{"compound": "BeAs2", "space_group": "No. 15", "method": "DFT-r2SCAN", "mean Bader basin volume (Be) [Å³]": 2.6, "mean Bader basin volume (As) [Å³]": 27.0}
{"compound": "Mg3PdAu", "space_group": "Cmcm", "method": "DFT-r2SCAN", "mean Bader basin volume (Mg) [Å³]": 6.5, "mean Bader basin volume (Pd) [Å³]": 32.4, "mean Bader basin volume (Au) [Å³]": 35.4}
{"compound": "CuMg(SO4)2", "space_group": "P21/c", "method": "r2SCAN+U", "mean Bader basin volume (Cu) [Å³]": 10.3, "mean Bader basin volume (Mg) [Å³]": 4.7, "mean Bader basin volume (S) [Å³]": 3.4, "mean Bader basin volume (O) [Å³]": 14.5}
{"compound": "Y2PdAg", "space_group": "Fm-3m", "method": "DFT-r2SCAN", "mean Bader basin volume (Y) [Å³]": 16.3, "mean Bader basin volume (Pd) [Å³]": 29.9, "mean Bader basin volume (Ag) [Å³]": 27.8}
{"compound": "AlVO4", "space_group": "No. 20", "method": "DFT-r2SCAN", "mean Bader basin volume (Al) [Å³]": 3.6, "mean Bader basin volume (V) [Å³]": 7.6, "mean Bader basin volume (O) [Å³]": 19.8}
{"compound": "La2Ir4InSi3", "space_group": "No. 115", "method": "DFT-r2SCAN", "mean Bader basin volume (La) [Å³]": 19.7, "mean Bader basin volume (Ir) [Å³]": 23.1, "mean Bader basin volume (In) [Å³]": 16.1, "mean Bader basin volume (Si) [Å³]": 12.5}
{"compound": "BaAu", "space_group": "No. 221", "method": "DFT-r2SCAN", "mean Bader basin volume (Ba) [Å³]": 27.3, "mean Bader basin volume (Au) [Å³]": 36.1}
{"compound": "Cs3TlU2Te6", "space_group": "No. 12", "method": "r2SCAN+rVV10", "mean Bader basin volume (Cs) [Å³]": 40.8, "mean Bader basin volume (Tl) [Å³]": 32.1, "mean Bader basin volume (U) [Å³]": 23.6, "mean Bader basin volume (Te) [Å³]": 48.7}
{"compound": "Zr2TaPt", "space_group": "P4/mmm", "method": "DFT-r2SCAN", "mean Bader basin volume (Zr) [Å³]": 14.8, "mean Bader basin volume (Ta) [Å³]": 23.0, "mean Bader basin volume (Pt) [Å³]": 24.5}
{"compound": "MgNbIr2", "space_group": "No. 139", "method": "DFT-r2SCAN", "mean Bader basin volume (Mg) [Å³]": 4.8, "mean Bader basin volume (Nb) [Å³]": 12.5, "mean Bader basin volume (Ir) [Å³]": 22.3}
{"compound": "Y6PtAu5", "space_group": "Immm", "method": "DFT-r2SCAN", "mean Bader basin volume (Y) [Å³]": 15.4, "mean Bader basin volume (Pt) [Å³]": 30.9, "mean Bader basin volume (Au) [Å³]": 29.9}
{"compound": "Mg14CoCrO16", "space_group": "No. 123", "method": "r2SCAN+U", "mean Bader basin volume (Mg) [Å³]": 4.5, "mean Bader basin volume (Co) [Å³]": 9.8, "mean Bader basin volume (Cr) [Å³]": 8.3, "mean Bader basin volume (O) [Å³]": 13.7}